PET-OMat-S (machine-learned potential) run on zinc-blende cadmium telluride, (110) surface, 7.0 Å thick film finished: surface energy = 0.2 J/m^2